Simulation summary

crystal  space group  system  method  remark  result
AuPI3  No. 2  -  r2SCAN+rVV10  -  field gradient Vzz (Au) 19.4 ×10²¹ V/m²; field gradient's asymmetry (Au) 0.44; quadrupole coupling size (Au) 256 MHz; highest NQR line (Au) 132 MHz
Sr5Ge2P  I4/mcm  -  DFT-r2SCAN  -  energy above hull 46 meV/atom; cohesive energy 3.32 eV/atom; density 4.08 g/cm³
Fe2Ni9Al  No. 123  -  r2SCAN+SOC  -  orbital moments (spins along c, Fe) 0.051 μB; orbital moments (spins along a, Fe) 0.049 μB
BaGeB2Se6  P1  -  DFT-r2SCAN  -  rms displacement along one axis at 0 K (Ba) 0.046 Å; rms displacement along one axis at 0 K (Ge) 0.041 Å; rms displacement along one axis at 0 K (B) 0.060 Å; rms displacement along one axis at 0 K (Se) 0.043 Å
Sc5CoIr4  No. 123  -  DFT-r2SCAN  -  universal anisotropy index 0.05
film of strontium hafnate (001) (Pnma) on indium antimonide (110) (F-43m)  -  -  r2SCAN+rVV10  -  work of separation 0.60 J/m²; interface dipole -0.74 eV
CaTi2O5  Pmmn  holes  HSE06+SOC  -  highest power factor over relaxation time (600 K) 33 ×10¹⁰ W/(m K² s); highest power factor over relaxation time (900 K) 35 ×10¹⁰ W/(m K² s)
MnFe5Al6  Cmmm  -  r2SCAN+SOC  -  magnetic anisotropy constant 0.045 MJ/m³; magnetic anisotropy energy 0.0073 meV per magnetic atom
Mn2AlSi  I4/mmm  -  r2SCAN+SOC  -  orbital moments (spins along c, Mn) 0.017 μB; orbital moments (spins along a, Mn) 0.013 μB
Rb4IrSbCl12  P4/mmm  -  r2SCAN+rVV10  -  spin polarisation of current -34 %
Ca2V2O7  No. 12  lanthanum-for-calcium substitution (La_Ca), at the allowed chemical potentials that minimize its formation energy  r2SCAN with HSE06 band edges  further charges may be stable  formation energy with Fermi level at valence band top (charge 0) 0.73 eV
FeAl2Si2  No. 12  -  DFT-r2SCAN  -  net moment 0.00 μB per atom